compound; case; theory; remark; result
amorphous Ga-Zn-O with Ga:Zn = 2:1; "O atom (bonded to 3 Ga; 3.72 Å from the defect) at interstitial H (charge -1; as a hydroxyl; nearest metals Ga at 2.5 Å, Zn at 2.5 Å, Ga at 2.5 Å, Ga at 2.7 Å and Ga at 2.8 Å)"; DFT (r2SCAN); "not checked against measurements; a learned potential made the glass; metals trap two of the electrons; without the cell's charged background, about 0.2 eV higher per unit of positive charge; with the core hole its sign may differ"; "initial-state O 1s binding-energy shift (relative to its element's mean in the defect-free film) 0.49 eV; initial-state O 1s binding-energy shift (relative to the same atom without the defect) -0.08 eV"
amorphous In-Ga-Zn-O (In:Ga:Zn = 2:3:1); "O atom (bonded to 2 In and 1 Ga; 2.56 Å from the defect) at an O vacancy holding one H (charge +1; as H on metal; the missing O was bonded to 2 In, 1 Ga and 1 Zn; nearest metals Ga at 2.1 Å, In at 2.2 Å, Zn at 2.3 Å, In at 2.9 Å and Ga at 3.5 Å)"; DFT (r2SCAN); "not checked against measurements; a learned potential made the glass; without the cell's charged background, about 0.2 eV higher per unit of positive charge; with the core hole its sign may differ"; "initial-state O 1s binding-energy shift (relative to its element's mean in the defect-free film) 0.18 eV; initial-state O 1s binding-energy shift (relative to the same atom without the defect) 0.29 eV"
amorphous In-Ga-O with In:Ga = 1:2; "O atom (bonded to 1 In and 3 Ga; 3.13 Å from the defect) at an O vacancy holding one H (charge +1; as H on metal; the missing O was bonded to 3 Ga; nearest metals Ga at 1.9 Å, Ga at 2.3 Å, Ga at 2.7 Å, Ga at 2.9 Å and Ga at 2.9 Å)"; DFT (r2SCAN); "not checked against measurements; a learned potential made the glass; without the cell's charged background, about 0.2 eV higher per unit of positive charge; with the core hole its sign may differ"; "initial-state O 1s binding-energy shift (relative to its element's mean in the defect-free film) 0.54 eV; initial-state O 1s binding-energy shift (relative to the same atom without the defect) -0.19 eV"
amorphous Ga-Zn oxide (Ga:Zn = 5:1); "O atom (bonded to 2 Ga and 1 Zn; 2.79 Å from the defect) at an O vacancy holding one H (charge -1; as H on metal; the missing O was bonded to 3 Ga; nearest metals Ga at 1.8 Å, Ga at 1.8 Å, Ga at 2.5 Å, Ga at 3.4 Å and Ga at 3.7 Å)"; DFT (r2SCAN); "not checked against measurements; a learned potential made the glass; metals trap two of the electrons; without the cell's charged background, about 0.2 eV higher per unit of positive charge; with the core hole its sign may differ"; "initial-state O 1s binding-energy shift (relative to its element's mean in the defect-free film) -0.15 eV; initial-state O 1s binding-energy shift (relative to the same atom without the defect) -0.24 eV"
amorphous In-Ga-O with In:Ga = 3:1; O atom (neighbours Ga at 1.97 Å (which has 5 O), Ga at 2.05 Å (6 O), In at 2.33 Å (6 O), In at 2.33 Å (6 O)), pristine, quenched model 6; DFT (r2SCAN); "not checked against measurements; a learned potential made the glass"; initial-state O 1s binding-energy shift (relative to its element's mean in the defect-free film) -0.39 eV
amorphous In-Ga-Zn oxide (In:Ga:Zn = 1:3:6); "O atom (bonded to 1 In and 3 Zn; 2.61 Å from the defect) at interstitial H (charge +1; as a hydroxyl; nearest metals Zn at 2.4 Å, Zn at 2.4 Å, Zn at 2.5 Å, In at 2.8 Å and Ga at 2.8 Å)"; DFT (r2SCAN); "not checked against measurements; a learned potential made the glass; includes a lasting rearrangement of the glass; without the cell's charged background, about 0.2 eV higher per unit of positive charge; with the core hole its sign may differ"; "initial-state O 1s binding-energy shift (relative to its element's mean in the defect-free film) -0.27 eV; initial-state O 1s binding-energy shift (relative to the same atom without the defect) -0.20 eV"
amorphous In-Zn-O with In:Zn = 2:1; "O atom (bonded to 3 In and 1 Zn; 3.40 Å from the defect) at interstitial H (charge -1; as a hydroxyl; nearest metals Zn at 2.3 Å, Zn at 2.4 Å, Zn at 2.7 Å, In at 2.7 Å and In at 3.0 Å)"; DFT (r2SCAN); "not checked against measurements; a learned potential made the glass; it may ionize in a larger cell; metals trap two of the electrons, and in HSE06 such forms are almost never as stable as charge +1; without the cell's charged background, about 0.2 eV higher per unit of positive charge; with the core hole its sign may differ"; "initial-state O 1s binding-energy shift (relative to its element's mean in the defect-free film) 0.17 eV; initial-state O 1s binding-energy shift (relative to the same atom without the defect) 0.03 eV"
amorphous In-Ga-Zn oxide (In:Ga:Zn = 1:4:1); "O atom (bonded to 1 In, 1 Ga and 2 Zn; 2.88 Å from the defect) at an O vacancy holding one H (charge +1; as H on metal; the missing O was bonded to 1 In, 1 Ga and 1 Zn; nearest metals Ga at 2.1 Å, Zn at 2.1 Å, In at 2.7 Å, Ga at 2.7 Å and Zn at 3.1 Å)"; DFT (r2SCAN); "not checked against measurements; a learned potential made the glass; without the cell's charged background, about 0.2 eV higher per unit of positive charge; with the core hole its sign may differ"; "initial-state O 1s binding-energy shift (relative to its element's mean in the defect-free film) 0.01 eV; initial-state O 1s binding-energy shift (relative to the same atom without the defect) 0.02 eV"
amorphous Ga-Zn-O with Ga:Zn = 1:5; "O atom (bonded to 3 Zn; 2.68 Å from the defect) at interstitial H (charge -1; as H on metal; nearest metals Zn at 1.7 Å, Ga at 1.8 Å, Zn at 2.2 Å, Zn at 3.0 Å and Zn at 3.1 Å)"; DFT (r2SCAN); "not checked against measurements; a learned potential made the glass; usually not the lowest form at this charge; without the cell's charged background, about 0.2 eV higher per unit of positive charge; with the core hole its sign may differ"; "initial-state O 1s binding-energy shift (relative to its element's mean in the defect-free film) -0.59 eV; initial-state O 1s binding-energy shift (relative to the same atom without the defect) -0.19 eV"
amorphous In-Ga-Zn oxide (In:Ga:Zn = 5:1:6); "O atom (bonded to 1 In and 3 Zn; 2.86 Å from the defect) at interstitial H (charge -1; as H on metal; nearest metals Zn at 1.7 Å, In at 1.9 Å, Zn at 2.2 Å, Zn at 3.3 Å and In at 3.5 Å)"; DFT (r2SCAN); "not checked against measurements; a learned potential made the glass; usually not the lowest form at this charge; without the cell's charged background, about 0.2 eV higher per unit of positive charge; with the core hole its sign may differ"; "initial-state O 1s binding-energy shift (relative to its element's mean in the defect-free film) 0.01 eV; initial-state O 1s binding-energy shift (relative to the same atom without the defect) 0.08 eV"
amorphous In-Ga-Zn-O (In:Ga:Zn = 3:2:1); "O atom (bonded to 1 In, 1 Ga and 2 Zn; to 1 Ga and 2 Zn without the defect; 2.80 Å from the defect) at an O vacancy with two H 2.1 and 4.1 Å away (charge +2; as one H on metal and a hydroxyl; the missing O was bonded to 1 In and 2 Ga; the metals nearest to the vacant site are Ga at 2.4 Å, In at 2.5 Å, Ga at 2.6 Å, In at 3.2 Å and In at 3.3 Å)"; DFT (r2SCAN); "not checked against measurements; a learned potential made the glass; without the cell's charged background, about 0.2 eV higher per unit of positive charge; with the core hole its sign may differ"; "initial-state O 1s binding-energy shift (relative to its element's mean in the defect-free film) 0.09 eV; initial-state O 1s binding-energy shift (relative to the same atom without the defect) 0.27 eV"
amorphous In-Zn-O with In:Zn = 1:1; "O atom (bonded to 2 In and 2 Zn; 3.95 Å from the defect) at interstitial H (charge -1; as H on metal; nearest metals Zn at 1.7 Å, In at 1.9 Å, Zn at 2.9 Å, Zn at 3.3 Å and Zn at 3.4 Å)"; DFT (r2SCAN); "not checked against measurements; a learned potential made the glass; usually not the lowest form at this charge; includes a lasting rearrangement of the glass; without the cell's charged background, about 0.2 eV higher per unit of positive charge; with the core hole its sign may differ"; "initial-state O 1s binding-energy shift (relative to its element's mean in the defect-free film) 0.42 eV; initial-state O 1s binding-energy shift (relative to the same atom without the defect) 0.16 eV"
amorphous InGaZnO4; "O atom (bonded to 2 In and 1 Ga; 3.30 Å from the defect) at an O vacancy with one H 4.1 Å away (charge -1; as H on metal; the missing O was bonded to 2 Ga and 1 Zn; the metals nearest to the vacant site are In at 2.0 Å, In at 2.1 Å, In at 2.4 Å, Ga at 2.8 Å and Ga at 3.5 Å)"; DFT (r2SCAN); "not checked against measurements; a learned potential made the glass; it may ionize in a larger cell; metals trap two of the electrons, and in HSE06 such forms are almost never as stable as charge +1; without the cell's charged background, about 0.2 eV higher per unit of positive charge; with the core hole its sign may differ"; "initial-state O 1s binding-energy shift (relative to its element's mean in the defect-free film) -0.49 eV; initial-state O 1s binding-energy shift (relative to the same atom without the defect) 0.00 eV"
amorphous In-Zn-O with In:Zn = 1:2; "O atom (bonded to 2 In and 2 Zn; 3.38 Å from the defect) at interstitial H (charge +1; as a hydroxyl; nearest metals Zn at 2.4 Å, Zn at 2.5 Å, Zn at 2.6 Å, In at 2.7 Å and Zn at 3.0 Å)"; DFT (r2SCAN); "not checked against measurements; a learned potential made the glass; without the cell's charged background, about 0.2 eV higher per unit of positive charge; with the core hole its sign may differ"; "initial-state O 1s binding-energy shift (relative to its element's mean in the defect-free film) 0.14 eV; initial-state O 1s binding-energy shift (relative to the same atom without the defect) 0.04 eV"
amorphous In-Ga-O with In:Ga = 2:1; "O atom (bonded to 4 In; 3.54 Å from the defect) at an O vacancy (charge +2; the missing O was bonded to 2 In and 1 Ga; nearest metals In at 2.2 Å, In at 2.2 Å, Ga at 2.9 Å, In at 3.1 Å and Ga at 3.2 Å)"; DFT (r2SCAN); "not checked against measurements; a learned potential made the glass; without the cell's charged background, about 0.2 eV higher per unit of positive charge; with the core hole its sign may differ"; "initial-state O 1s binding-energy shift (relative to its element's mean in the defect-free film) -0.47 eV; initial-state O 1s binding-energy shift (relative to the same atom without the defect) 0.12 eV"
amorphous In-Ga-Zn-O (In:Ga:Zn = 2:1:2); O atom (neighbours Ga at 2.04 Å (which has 5 O), In at 2.21 Å (6 O), In at 2.27 Å (6 O), In at 2.29 Å (6 O)), pristine, quenched model 7; DFT (r2SCAN); "not checked against measurements; a learned potential made the glass"; initial-state O 1s binding-energy shift (relative to its element's mean in the defect-free film) -0.32 eV
amorphous In-Zn-O with In:Zn = 5:1; "O atom (bonded to 4 In; 3.94 Å from the defect) at interstitial H (charge +1; as a hydroxyl; nearest metals Zn at 2.3 Å, In at 2.4 Å, In at 2.4 Å, In at 2.6 Å and In at 3.7 Å)"; DFT (r2SCAN); "not checked against measurements; a learned potential made the glass; without the cell's charged background, about 0.2 eV higher per unit of positive charge; with the core hole its sign may differ"; "initial-state O 1s binding-energy shift (relative to its element's mean in the defect-free film) 0.16 eV; initial-state O 1s binding-energy shift (relative to the same atom without the defect) 0.02 eV"
amorphous In-Ga-Zn-O (In:Ga:Zn = 1:1:2); "O atom (bonded to 1 In, 1 Ga and 1 Zn; 3.45 Å from the defect) at interstitial H (charge -1; as a hydroxyl; nearest metals Ga at 2.3 Å, Zn at 2.5 Å, Ga at 2.5 Å, Ga at 2.8 Å and Zn at 3.0 Å)"; DFT (r2SCAN); "not checked against measurements; a learned potential made the glass; metals trap two of the electrons, and in HSE06 such forms are almost never as stable as charge +1; includes a lasting rearrangement of the glass; without the cell's charged background, about 0.2 eV higher per unit of positive charge; with the core hole its sign may differ"; "initial-state O 1s binding-energy shift (relative to its element's mean in the defect-free film) 0.00 eV; initial-state O 1s binding-energy shift (relative to the same atom without the defect) -0.09 eV"
amorphous In2O3; "O atom (bonded to 4 In; 3.48 Å from the defect) at interstitial H (charge -1; as a hydroxyl; nearest metals In at 2.4 Å, In at 2.6 Å, In at 2.6 Å, In at 2.9 Å and In at 2.9 Å)"; DFT (r2SCAN); "not checked against measurements; a learned potential made the glass; it may ionize in a larger cell; metals trap two of the electrons, and in HSE06 such forms are almost never as stable as charge +1; includes a lasting rearrangement of the glass; without the cell's charged background, about 0.2 eV higher per unit of positive charge; with the core hole its sign may differ"; "initial-state O 1s binding-energy shift (relative to its element's mean in the defect-free film) 0.45 eV; initial-state O 1s binding-energy shift (relative to the same atom without the defect) 0.00 eV"
amorphous In-Ga-Zn oxide (In:Ga:Zn = 3:1:1); "O atom (bonded to 2 In and 1 Zn; 2.96 Å from the defect) at an O vacancy holding one H (charge +1; as H on metal; the missing O was bonded to 3 In and 1 Zn; nearest metals In at 2.1 Å, In at 2.2 Å, Zn at 2.6 Å, In at 2.7 Å and Zn at 2.9 Å)"; DFT (r2SCAN); "not checked against measurements; a learned potential made the glass; without the cell's charged background, about 0.2 eV higher per unit of positive charge; with the core hole its sign may differ"; "initial-state O 1s binding-energy shift (relative to its element's mean in the defect-free film) 0.07 eV; initial-state O 1s binding-energy shift (relative to the same atom without the defect) 0.01 eV"
amorphous In-Ga-Zn-O (In:Ga:Zn = 1:1:4); "O atom (bonded to 1 In and 3 Zn; 3.00 Å from the defect) at an O vacancy holding two H (charge 0; as two H on metals; the missing O was bonded to 2 In and 2 Zn; nearest metals In at 2.0 Å, Zn at 2.1 Å, Zn at 2.2 Å, In at 2.9 Å and Ga at 3.1 Å)"; DFT (r2SCAN); "not checked against measurements; a learned potential made the glass; with the core hole its sign may differ"; "initial-state O 1s binding-energy shift (relative to its element's mean in the defect-free film) 0.45 eV; initial-state O 1s binding-energy shift (relative to the same atom without the defect) 0.21 eV"
amorphous In-Ga-Zn-O (In:Ga:Zn = 3:1:2); O vacancy holding two H (charge 0); DFT (r2SCAN); "not checked against measurements; a learned potential made the glass; with the core hole its sign may differ; some sites include a lasting rearrangement of the glass"; "initial-state O 1s binding-energy shift (averaged over the O within 4 Å of the defect, relative to the same atoms without it, mean over 8 sites) 0.00 eV; initial-state O 1s binding-energy shift (averaged over the O within 4 Å of the defect, relative to the same atoms without it, lowest of 8 sites) -0.30 eV; initial-state O 1s binding-energy shift (averaged over the O within 4 Å of the defect, relative to the same atoms without it, highest of 8 sites) 0.16 eV; scatter (1σ) of the initial-state O 1s binding-energy shift (among 8 sites, each averaged over the O within 4 Å of the defect, relative to the same atoms without it) 0.14 eV"
amorphous Ga2O3; "O atom (bonded to 3 Ga; 3.12 Å from the defect) at interstitial H (charge +1; as a hydroxyl; nearest metals Ga at 2.5 Å, Ga at 2.5 Å, Ga at 2.7 Å, Ga at 2.9 Å and Ga at 3.1 Å)"; DFT (r2SCAN); "not checked against measurements; a learned potential made the glass; without the cell's charged background, about 0.2 eV higher per unit of positive charge; with the core hole its sign may differ"; "initial-state O 1s binding-energy shift (relative to its element's mean in the defect-free film) 0.38 eV; initial-state O 1s binding-energy shift (relative to the same atom without the defect) 0.13 eV"
amorphous In-Zn-O with In:Zn = 1:3; "O atom (bonded to 1 In and 3 Zn; 3.32 Å from the defect) at interstitial H (charge +1; as a hydroxyl; nearest metals Zn at 2.4 Å, Zn at 2.5 Å, Zn at 2.7 Å, In at 2.8 Å and Zn at 3.0 Å)"; DFT (r2SCAN); "not checked against measurements; a learned potential made the glass; without the cell's charged background, about 0.2 eV higher per unit of positive charge; with the core hole its sign may differ"; "initial-state O 1s binding-energy shift (relative to its element's mean in the defect-free film) 0.72 eV; initial-state O 1s binding-energy shift (relative to the same atom without the defect) 0.27 eV"